First-principles data

We ran rev-vdW-DF2 on Mg2HfPb (P4/mmm) and found that its D(E) averaged from about 0.4 eV below to about 0.4 eV above E_F is 0.506 states/eV per atom. We ran HSE06 on Ti3CuGa3 (C2/m, No. 12) and found that its D(E) averaged from about 0.4 eV below to about 0.4 eV above E_F is 0.479 states/eV per atom. We ran LDA on a substitutional mercury impurity at the gallium site (Hg_Ga) (10-fold site) in La3Ga3Al8 (Immm, No. 71) (substituted fraction x = 1/9) and found that its D(E) averaged from about 0.4 eV below to about 0.4 eV above E_F is 0.317 states/eV per atom. We ran rMS-RPBEl on a substitutional tungsten impurity at the tin site (W_Sn) in Cu3Sn (P63/mmc, No. 194) (W doping level: 25%) and found that its D(E) averaged from about 0.4 eV below to about 0.4 eV above E_F is 0.435 states/eV per atom. We ran PBEsol on a neutral oxygen vacancy defect (v_O) in NiSbO2 (C2221, No. 20) (32-atom host supercell) and found that its D(E) averaged from about 0.4 eV below to about 0.4 eV above E_F is 0.274 states/eV per atom, its spin polarization near E_F is -37.13 %, its cell spin magnetic moment is 6.213 μB and its max. atomic spin moment m_s is 0.938 μB. When a substitutional manganese impurity at the titanium site (Mn_Ti) in β-Ti3Au (substituted fraction x = 1/24) is calculated with PBEsol, the D(E) averaged from about 0.4 eV below to about 0.4 eV above E_F is 1.010 states/eV per atom, the spin polarization near E_F is 0.41 %, the cell spin magnetic moment is 0.721 μB and the max. atomic spin moment m_s is 1.794 μB. We ran r²SCAN+rVV10 on a substitutional palladium impurity at the cobalt site (Pd_Co) in β-CoGa (substituted fraction x = 1/16) and found that its D(E) averaged from about 0.4 eV below to about 0.4 eV above E_F is 0.490 states/eV per atom, its spin polarization near E_F is 15.54 %, its cell spin magnetic moment is 7.972 μB and its max. atomic spin moment m_s is 0.848 μB. We ran PBEsol on a neutral scandium interstitial (Sc_i) in Sc3Si5 (P31m, No. 157) (24-atom host supercell) (remark: doubtful: the average over energy may be far from the value at the Fermi level itself, and can even change the other way) and found that its D(E) averaged from about 0.4 eV below to about 0.4 eV above E_F is 0.438 states/eV per atom. We ran TASK on P substituting for Se in a sheet of Ta2BSe2 (1 in 14) and found that its D(E) averaged from about 0.4 eV below to about 0.4 eV above E_F is 0.278 states/eV per atom. When neutral antisite copper on the arsenic sublattice (Cu_As) (3-fold site) in Sr3Cu2Zn2As4 (P-3m1, No. 164) (33-atom host supercell) is calculated with PBEsol, the D(E) averaged from about 0.4 eV below to about 0.4 eV above E_F is 0.212 states/eV per atom. We ran r²SCAN+rVV10 on neutral antisite cobalt on the antimony sublattice (Co_Sb) (next to 2 Co) in Co3AuSb12 (R-3, No. 148) (32-atom host supercell) and found that its D(E) averaged from about 0.4 eV below to about 0.4 eV above E_F is 0.329 states/eV per atom, its spin polarization near E_F is -2.54 %, its cell spin magnetic moment is 2.618 μB and its max. atomic spin moment m_s is 2.079 μB. We ran r2SCAN on Ti10AuSb5 (C2) and found that its D(E) averaged from about 0.4 eV below to about 0.4 eV above E_F is 0.840 states/eV per atom. We ran HISS on neutral antisite ruthenium on the cobalt sublattice (Ru_Co) in RuCoGaSi (F-43m, No. 216) (32-atom host supercell) and found that its D(E) averaged from about 0.4 eV below to about 0.4 eV above E_F is 0.140 states/eV per atom. We ran mBEEF on neutral antisite sulfur on the selenium sublattice (S_Se) in TiMo3S6Se2 (Pmm2, No. 25) (24-atom host supercell) and found that its D(E) averaged from about 0.4 eV below to about 0.4 eV above E_F is 0.309 states/eV per atom. When a neutral gold vacancy defect (v_Au) (12-fold site) in Au6Cu (P4/mmm, No. 123) (28-atom host supercell) is calculated with r2SCAN, the D(E) averaged from about 0.4 eV below to about 0.4 eV above E_F is 0.253 states/eV per atom. When Mg3Zr2TaZn3Sn3 (P-1, No. 2) is calculated with LDA, the D(E) averaged from about 0.4 eV below to about 0.4 eV above E_F is 0.449 states/eV per atom. We ran PBEsol on Ca3Cu2Ga9 (Immm) and found that its D(E) averaged from about 0.4 eV below to about 0.4 eV above E_F is 0.273 states/eV per atom, its isotropic shear modulus μ (Hill approximation) is 36.76 GPa, its isotropic Young's modulus in the Voigt–Reuss–Hill (VRH) scheme is 92.70 GPa and its VRH Poisson's ratio is 0.261. When a neutral S vacancy (site 2 of 3) in Pt2S3 (R-3m) (30-atom cell) is calculated with rev-vdW-DF2, the D(E) averaged from about 0.4 eV below to about 0.4 eV above E_F is 0.317 states/eV per atom. We ran r2SCAN on a neutral N vacancy in CaLa2SbN (P4/mmm) (40-atom cell) and found that its D(E) averaged from about 0.4 eV below to about 0.4 eV above E_F is 0.699 states/eV per atom. We ran r2SCAN on Bi substituting for Zr in ZrTi2N3 (P-3m1) (1 in 8) and found that its D(E) averaged from about 0.4 eV below to about 0.4 eV above E_F is 0.394 states/eV per atom. We ran LDA on SiSbTe3 (Cm, No. 8) and found that its D(E) averaged from about 0.4 eV below to about 0.4 eV above E_F is 0.440 states/eV per atom. We ran r2SCAN on Ni2Fe2Co3 (Cm) and found that its D(E) averaged from about 0.4 eV below to about 0.4 eV above E_F is 0.839 states/eV per atom, its spin polarization near E_F is -68.60 % and its max. atomic spin moment m_s is 2.759 μB. When a neutral lanthanum vacancy defect (v_La) (next to 5 As and 1 Bi) in La5As4Bi (I4/mmm, No. 139) (30-atom host supercell) is calculated with PBEsol, the D(E) averaged from about 0.4 eV below to about 0.4 eV above E_F is 0.258 states/eV per atom. When As substituting for Ge (4-fold site) in Sr2AgGa4Ge3 (C222) (1 in 9) is calculated with PBEsol, the D(E) averaged from about 0.4 eV below to about 0.4 eV above E_F is 0.323 states/eV per atom.